Au (Fm-3m), Sc on Au's site / PBEsol on r²SCAN geometries (remark: not checked against measurements) / E_sol(Sc) vs. bulk Sc -2.67 eV
amorphous oxide of In and Ga in the atomic ratio 3:1, Ga atom (bonded to 4 O at 1.81 to 1.96 Å), pristine, quenched model 8 / LAK on r²SCAN geometries (remark: such values missed their lab check; a learned potential made the glass) / ⁷¹Ga quadrupolar coupling constant C_Q 28.0 MHz
Ti diffusion along the coincidence interface of Rh(111) with N-terminated TiN(111), matched at 16:13 surface cells, rotated by 13.9°, TiN strained by -0.4% and -0.4% / PBEsol (remark: the same calculation in r2SCAN missed its lab check; an idealized interface) / segregation energy from the energetically most favorable site in bulk rhodium (negative if exothermic) -1.44 eV
β-trisilicon tetranitride, hydrogen–vacancy defect pair (H_i–V_N), at the N site with 3 Si neighbors (average distance 1.73 Å), spin moment 0 μB in the +2 charge state and 1 μB in the +1 charge state / HSE06 (remark: one charge is never the lowest (negative U); such energies were too low in their lab check) / E_em for electron capture at q = +2 (vertical, if radiative) 2.31 eV / vertical optical transition energy for electron ionization at q = +1 5.04 eV / vertical photoluminescence energy for hole capture at charge +1 0.73 eV / vertical photoionization energy for hole emission from charge state +2 3.46 eV
reaction Hf(CH3O)(MeCp)(CH3)* → Hf(CH3O)(MeCp)* + CH3* on Si-terminated HfSi(210) (axes b < c < a) / harmonic transition-state theory on optB88-vdW//rev-vdW-DF2 (remark: the same calculation in rev-vdW-DF2 missed its lab check on barriers) / base-10 logarithm of the forward reaction rate constant in s⁻¹ at 200 °C 3.1 / base-10 logarithm of the forward reaction rate constant in s⁻¹ at 300 °C 4.8 / base-10 logarithm of the forward reaction rate constant in s⁻¹ at 400 °C 6.0 / log10 of the backward rate constant in site⁻¹ s⁻¹ at 300 °C and unit coverages 10.3
β-phase Ga2O3(-201) with an amorphous Al2O3 overlayer, Al atom (bonded to 4 O at 1.85 to 1.93 Å; 1.7 Å from the defect's centre; 4.1 Å into the amorphous Al2O3 from the interface) at an O vacancy (charge 0; 4.4 Å into the amorphous Al2O3 from the interface) in a stack / r²SCAN ΔSCF on HSE06 geometries (remark: atoms' shifts narrowly missed their lab check; one small model of the interface; the glass has partly ordered; the frozen core made Al's shifts 12% off in test molecules) / ΔBE (Al 2p, same atom, with defect minus without) -0.74 eV
otherwise clean GaSb(110) surface, reaction SH* → S* + H* (decomposition of an adsorbed fragment; the group's H moves to a surface Sb atom that is three or more bonds from its site, and its S atom bonds to a surface Sb atom that is bonded to its site) at two bonded surface atoms (Ga-SH and Sb-H), 1.58 nm² simulation cell / HSE06-D3(BJ)//r²SCAN+rVV10 (remark: not checked against measurements) / energy change of the reaction 1.86 eV / ΔE to the best-site product found 0.69 eV
gaseous HfC20H40O5 in the saturated vapor over solid Hf2(thd)2(OiPr)6, molecular crystal, space group P-1, 1 formula unit per primitive cell, an ordered model of a disordered crystal / r²SCAN+rVV10//rev-vdW-DF2 (remark: the same calculation in rev-vdW-DF2 missed its lab check on differences between like compounds; melting and decomposition are ignored; a very soft mode may overstate the entropy and pressure) / molar fraction at a saturation vapour pressure of 1 Torr 0.39